Crystal & Symmetry & Case & Theory & Remark & ΔEf [eV] \\
\hline
MnGa4 & Im-3m & neutral antisite Ga on the Mn sublattice (Ga_Mn), in the manganese-rich limit, using a cell of 30 atoms & DFT-PBEsol & doubtful & 3.92 \\
TiVZn6 & P4/mmm & neutral Zn-site vacancy (v_Zn) (next to 2 Ti, 2 V and 8 Zn), 32-atom cell, μi = μi(pure element) & DFT-PBE & doubtful & 1.70 \\
TaWS4 & P-6m2 & neutral S-site vacancy (V_S) (next to 3 W), 24-atom cell, μi = μi(pure element) & r2SCAN+D3(BJ) & - & 3.89 \\
GaSc3O6 & R-3 & neutral Sc-on-Ga antisite, 40-atom cell, from the pure elements & r2SCAN+rVV10 & doubtful: it includes the strain energy of another functional's geometry & -4.46 \\
SnSi3CGe3 & R3m & neutral Cu at an interstitial site (Cu_i), 32-atom cell, μi = μi(pure element) & SCAN & doubtful: it includes the strain energy of another functional's geometry & 0.48 \\
MgSn2O4 & Imma & neutral Mg vacancy, 28-atom cell, from the pure elements & DFT-r2SCAN & doubtful: it includes the strain energy of another functional's geometry & 4.00 \\
Ag9InSnSb & P4mm & neutral Ag vacancy (next to 8 Ag, 2 In and 2 Sn), 24-atom cell, from the pure elements & DFT-PBE & doubtful & 0.48 \\
La2MnSb4 & P-4m2 & neutral Sb-site vacancy (V_Sb) (site 2 of 3), 28-atom cell, μi = μi(pure element) & DFT-PBEsol & - & 1.49 \\
BaTiO3 & Amm2 & neutral O vacancy (next to 1 Ti), 30-atom cell, from the pure elements & DFT-PBE & - & 5.31 \\
Zr2Ta5C7 & P-1 & neutral antisite Zr on the Ta sublattice (Zr_Ta) (site 3 of 3), 28-atom cell, μi = μi(pure element) & DFT-PBEsol & - & -0.51 \\
Ta2WReS8 & Pmm2 & neutral Ta-site vacancy (V_Ta) (site 2 of 2), 24-atom cell, μi = μi(pure element) & DFT (LDA) & doubtful: it includes the strain energy of another functional's geometry & 7.47 \\
BaTaNb2O6 & Amm2 & neutral Nb interstitial, 30-atom cell, from the pure elements & DFT-PBE & doubtful: it includes the strain energy of another functional's geometry & 3.05 \\
antifluorite Mg2Sn & Fm-3m & neutral Mg vacancy, 24-atom cell, Mg-rich & PET-OMAD-S (machine-learned potential) & - & 1.37 \\
Pt2STe & - & neutral Te vacancy in a sheet, 36-atom cell, from the pure elements & WC & doubtful: it includes the strain energy of another functional's geometry & 1.05 \\
Zn4TeSe3 & R3m & neutral Zn-on-Se antisite (site 3 of 3), 32-atom cell, from the pure elements & WC & doubtful: it includes the strain energy of another functional's geometry & 4.38 \\
Si3CGe2 & P3m1 & neutral C self-interstitial (C_i), 24-atom cell, μi = μi(pure element) & SevenNet-l3i5 (machine-learned potential) & - & 0.81 \\
orthorhombic magnesium silicon nitride & Pna2_1 & neutral N-site vacancy (V_N) (site 2 of 2), 32-atom cell, μi = μi(pure element) & DFT-PBEsol & doubtful & 5.49 \\
gallium monoarsenide (GaAs) & I-4m2 & neutral antisite Ga on the As sublattice (Ga_As), (001) biaxial strain ε = -2%, 32-atom cell, As-rich limit & DFT-PBE & doubtful & 2.70 \\
WMoN2 & P3m1 & neutral Mo-site vacancy (V_Mo) (site 2 of 2), 32-atom cell, μi = μi(pure element) & optB88-vdW & doubtful: it includes the strain energy of another functional's geometry & -0.22 \\
Sc3GaN4 & P4/mmm & neutral antisite Ga on the Sc sublattice (Ga_Sc) (site 2 of 2), 32-atom cell, μi = μi(pure element) & SCAN & doubtful: it includes the strain energy of another functional's geometry & 4.61 \\
SnSiO4 & Cmmm & neutral antisite Si on the Sn sublattice (Si_Sn), biaxially strained by -1.5% in the (010) plane (tetragonal {110}), cell of 24 atoms, relative to the elemental phases & DFT-PBEsol & doubtful & -3.30 \\
HfTaNbC3 & I4mm & neutral C self-interstitial (C_i), 30-atom cell, μi = μi(pure element) & DFT-PBEsol & - & 4.28 \\
Y2Ti2GeSi & P4mm & neutral Ti-site vacancy (V_Ti), 24-atom cell, μi = μi(pure element) & rSCAN & doubtful: it includes the strain energy of another functional's geometry & 2.33 \\
TiRuO4 & P-42_1m & neutral O-site vacancy (V_O) (next to 1 Ru and 2 Ti), 24-atom cell, μi = μi(pure element) & AM05 & doubtful: it includes the strain energy of another functional's geometry & 3.03 \\
RuNiGeSi & P2_1 & neutral antisite Si on the Ge sublattice (Si_Ge), 32-atom cell, μi = μi(pure element) & PET-OMAD-S (machine-learned potential) & - & -0.66 \\
anti-ThCr2Si2-type La2BiO2 & - & neutral La-site vacancy (V_La), 25-atom cell, μi = μi(pure element) & DFT-PBEsol & - & 6.99 \\
Na2CdPb & F-43m & neutral antisite Pb on the Cd sublattice (Pb_Cd), 32-atom cell, μi = μi(pure element) & DFT-r2SCAN & - & 0.43 \\
Sc3InN4 & Cmmm & neutral In-site vacancy (V_In), 32-atom cell, μi = μi(pure element) & MACE-MPA-0 (machine-learned potential) & - & 2.77 \\
RbZn4As3 & P4/mmm & neutral As self-interstitial (As_i), 32-atom cell, μi = μi(pure element) & SevenNet-l3i5 (machine-learned potential) & - & 1.21 \\
WMoS2Te2 & P3m1 & neutral S-site vacancy (V_S) (next to 3 Mo), 24-atom cell, μi = μi(pure element) & rev-vdW-DF2 & - & 3.63 \\
Mg5In & P-62m & neutral Mg-site vacancy (V_Mg) (next to 3 In and 9 Mg), in the magnesium-rich limit, using a cell of 36 atoms & DFT-PBE & - & 0.50 \\
HfZrS4 & P-3m1 & neutral Hf-site vacancy (V_Hf), referenced to the elemental phases, 24 atoms per supercell, biaxial ε∥ = +1.5% in (0001) & SevenNet-l3i5+D3(BJ) (machine-learned potential) & doubtful & 7.31 \\